First-principles data

DFT-PBEsol predicts that a neutral Al-site vacancy (V_Al) (site 2 of 3) in Al6NbW (Cmmm, no. 65) (32-atom host supercell, chemical potentials taken from the elemental phases) has an energy of formation of 1.10 eV.
DFT-r2SCAN gives a neutral Se-site vacancy (V_Se) in a sheet of ordered SnS1.5Se0.5 (36-atom host supercell, chemical potentials taken from the elemental phases) an energy of formation of 1.69 eV.
DFT-r2SCAN predicts that a neutral B-site vacancy (V_B) (site 4 of 4) in B6N5P (R3, no. 146) (48-atom host supercell, chemical potentials taken from the elemental phases) has an energy of formation of 5.03 eV.
DFT-r2SCAN gives the neutral H interstitial (H_i) in B4W (Immm, no. 71) (40-atom cell, W-rich growth conditions) an energy of formation of 1.59 eV.
DFT-PBEsol predicts that a neutral N interstitial in SrAl4 (I4/mmm) (25-atom cell, Sr-rich) has an energy of formation of -1.12 eV.
DFT-PBEsol predicts that a neutral Mg-site vacancy (V_Mg) in MgSc (R-3m, no. 166) (32-atom cell, Sc-rich growth conditions) has an energy of formation of 1.70 eV.
MACE-MPA-0+D3(BJ) (machine-learned potential) predicts that a neutral Ga-site vacancy (V_Ga) (site 2 of 3) in ordered Ga1.5Al0.5O3 (R3, no. 146) (40-atom host supercell, chemical potentials taken from the elemental phases) has an energy of formation of 9.47 eV.
PET-OMat-S (machine-learned potential) gives a neutral La-site vacancy (V_La) (site 2 of 2) in BiLa2O6Ti (R3, no. 146) (30-atom host supercell, chemical potentials taken from the elemental phases) an energy of formation of 3.90 eV.